DFT results

[r2SCAN+rVV10] Hf₂SnO₆ (space group P2₁/c, no. 14): atomic volume = 11.7 Å^3/atom